{"compound": "protolytic cleavage of a ligand from MoCl5 by CH3C(O)OH yielding Mo(CH3C(O)O)Cl4 and HCl in the gas phase", "method": "ωB97X-V", "Mo–O internuclear separation for the new bond in the first-listed product [Å]": 2.09, "Mayer bond order of the new Mo-O bond in the first product": 1.25, "Hirshfeld charge of Mo in the first product [e]": 0.71}